First-principles data

[HSE06 hybrid DFT] 4H-SiC in P63mc, Ni on Si's site, 4H polytype, charge +1, spin 1/2, on the hexagonal site of Si, about Cs symmetry, nucleus: C with 3 Si at 1.87 to 1.88 Å and 1 Ni at 1.94 Å, 1.94 Å from the atom with the most spin: principal ¹³C hyperfine coupling constant of smallest magnitude = 46.1 MHz, ¹³C hyperfine tensor eigenvalue with the second-largest absolute value = 46.3 MHz, ¹³C hyperfine tensor eigenvalue with the largest absolute value = 124 MHz, core-polarization contribution to the ¹³C isotropic hyperfine coupling constant = -26.5 MHz
[HSE06 hybrid DFT] diamond (C), vacancy-H pair (Vac(C)–H(i)), charge -1, spin 1, about C3v symmetry, nucleus: C with 4 C at 1.50 to 1.55 Å, 1.5 Å from the atom with the most spin, mean of 6 alike: principal ¹³C hyperfine coupling constant of smallest magnitude = -4.40 MHz, ¹³C hyperfine tensor eigenvalue with the second-largest absolute value = -7.40 MHz, ¹³C hyperfine tensor eigenvalue with the largest absolute value = -7.84 MHz, core-polarization contribution to the ¹³C isotropic hyperfine coupling constant = 0.60 MHz